{"compound": "Si–N bond cleavage in the silicon nitride cluster model Si(NH2)3-NH2 by HF with acetic acid in aqueous solution", "system": "with 3 extra waters treated explicitly, 1 mol L⁻¹ preassembled etchant, via an associative path other than the lowest path identified", "method": "LC-ωPBE-D3(BJ)/SMD//B3LYP-D4", "remark": "this method missed its lab check; ωB97M-V's Si-N barriers are far below those from measured etch rates", "Gibbs free energy barrier at 25 °C (largest rise from the reactants or any preceding minimum) [kJ/mol]": 44.1}
{"compound": "rupture of the Si–N linkage of Si(NH2)2(OH)–N(SiH3)2 (a molecular model of silicon nitride) by HF and H3O⁺ acting together in water", "system": "3 extra explicit H2O, [preassociated etchant] = 1 M, associative mechanism", "method": "ωB97M-V/SMD//B3LYP-D4", "remark": "this method missed its lab check; probably overstates the barrier, as another protonated group would leave first; ωB97M-V's Si-N barriers are far below those from measured etch rates", "Gibbs free energy barrier at 25 °C (largest rise from the reactants or any preceding minimum) [kJ/mol]": 43.6, "log10 of the Eyring rate constant per bond (s⁻¹) at 25 °C and 1 M preassociated etchant": 5.1}
{"compound": "the aqueous cleavage of the Ga-P bond of Ga(OH)2(H2O)-PH2 (a cluster model of GaP) by acid hydrolysis with H3O⁺", "system": "6 further explicit waters, etchant at 1 mol/L, hydrolysis", "method": "r2SCAN-D4/SMD//B3LYP-D4", "remark": "this method missed its lab check; the metal has fewer neighbors than in many solids, so may react far more easily than its film; the metal may hold too few waters; ωB97M-V's barriers on metals are below measured ones", "Gibbs free energy barrier at 25 °C (largest rise from the reactants or any preceding minimum) [kJ/mol]": 52.8, "log10 of the reaction rate per bond in 1/s from the Eyring equation at 25 °C with 1 M etchant": 3.5}
{"compound": "aqueous cleavage of the Si-Si bond of SiH3-SiH3 (a cluster model of silicon) by F⁻ with NH4⁺", "system": "3 further explicit waters, etchant at 1 mol/L, its parts already together, a second alternative to the lowest path found, associative path", "method": "LC-ωPBE-D3(BJ)/SMD//B3LYP-D4", "remark": "this method missed its lab check", "Gibbs free energy barrier at 25 °C (largest rise from the reactants or any preceding minimum) [kJ/mol]": 117.1}
{"compound": "the aqueous cleavage of the Si-O bond of Si(OH)2-O in the ring Si(OH)2O(Si(OH)2O) (a cluster model of strained SiO2) by water", "system": "3 further explicit waters, in pure water, associative path", "method": "ωB97M-V/SMD//B3LYP-D4", "remark": "this method missed its lab check", "Gibbs free energy barrier at 25 °C (largest rise from the reactants or any preceding minimum) [kJ/mol]": 16.7, "log10 of the Eyring rate constant per bond (s⁻¹) in pure water at 25 °C": 9.9}
{"compound": "the aqueous cleavage of the Si-H bond of Si(SiH3)3-H (a cluster model of silicon) by F⁻ with NH4⁺", "system": "3 further explicit waters, etchant at 1 mol/L, its parts already together, associative path", "method": "r2SCAN-D4/SMD//B3LYP-D4", "remark": "this method missed its lab check", "Gibbs free energy barrier at 25 °C (largest rise from the reactants or any preceding minimum) [kJ/mol]": 89.3, "log10 of the Eyring rate constant per bond (s⁻¹) at 25 °C and 1 M preassociated etchant": -2.8}
{"compound": "Si-N bond breaking by H2O (H3PO4-assisted, aqueous, Si3N4 cluster model SiF3-NH2)", "system": "3 additional explicit H₂O, etchant at 1 mol L⁻¹, alternative pathway (associative) rather than the lowest found", "method": "r2SCAN-D4/SMD//B3LYP-D4", "remark": "this method missed its lab check; ωB97M-V's Si-N barriers are far below those from measured etch rates", "Gibbs free energy barrier at 25 °C (largest rise from the reactants or any preceding minimum) [kJ/mol]": 61.9}
{"compound": "the aqueous oxidation of the Si-Si bond of Si(OSiH3)(SiH3)2-SiH3 (a cluster model of silicon under its native oxide) by HO2⁻", "system": "3 further explicit waters, etchant at 1 mol/L, an alternative to the lowest path found, multistep oxidation", "method": "r2SCAN-D4/SMD//B3LYP-D4", "remark": "this method missed its lab check", "Gibbs free energy barrier at 25 °C (largest rise from the reactants or any preceding minimum) [kJ/mol]": 29.2}
{"compound": "Si–N bond cleavage in the silicon oxynitride cluster model Si(NHSiH3)(OSiH3)(OH)-NHSiH3 by HF together with H3O⁺ in aqueous solution", "system": "with 3 extra waters treated explicitly, 1 mol L⁻¹ preassembled etchant, via an associative path other than the lowest path identified", "method": "ωB97M-V/SMD//B3LYP-D4", "remark": "this method missed its lab check; rough, as a constrained structure stands in for a saddle; ωB97M-V's Si-N barriers are far below those from measured etch rates", "Gibbs free energy barrier at 25 °C (largest rise from the reactants or any preceding minimum) [kJ/mol]": 28.8}
{"compound": "NH2O⁻ attack on a Si(OSiH3)(OH)2-OSiH3 cluster representing SiO2 with Si–O bond rupture in aqueous medium", "system": "microsolvated by 3 extra waters, 1 mol/L etchant, associative route", "method": "LC-ωPBE-D3(BJ)/SMD//B3LYP-D4", "remark": "this method missed its lab check", "Gibbs free energy barrier at 25 °C (largest rise from the reactants or any preceding minimum) [kJ/mol]": 64.8, "log10 of the reaction rate per bond in 1/s from the Eyring equation at 25 °C with 1 M etchant": 1.4}
{"compound": "aqueous reaction of water with the Ga2O3 model cluster GaF2(H2O)-OGa(OH)2(H2O) that breaks the Ga–O bond", "system": "hydrolysis pathway, in pure water, 3 extra water molecules treated explicitly", "method": "LC-ωPBE-D3(BJ)/SMD//B3LYP-D4", "remark": "this method missed its lab check; the metal has fewer neighbors than in many solids, so may react far more easily than its film; the metal may hold too few waters; ωB97M-V's barriers on metals are below measured ones; forms with a further bridge, which can be much lower, were left out", "Gibbs free energy barrier at 25 °C (largest rise from the reactants or any preceding minimum) [kJ/mol]": 36.8, "log10 of the Eyring rate constant per bond (s⁻¹) in pure water at 25 °C": 6.4}
{"compound": "wet-etch step in which aqueous HF2⁻ cleaves the Ge-H bond of the Ge cluster model GeH(GeH3)2-H", "system": "explicit solvation by 3 extra waters, 1 molar etchant, direct channel, not via an adduct", "method": "ωB97M-V/C-PCM//B3LYP-D4", "remark": "this method missed its lab check; ωB97M-V's barriers for Ge and SiGe are far above those from measured etch rates", "Gibbs free energy barrier at 25 °C (largest rise from the reactants or any preceding minimum) [kJ/mol]": 140.2, "log10 of the reaction rate per bond in 1/s from the Eyring equation at 25 °C with 1 M etchant": -11.8}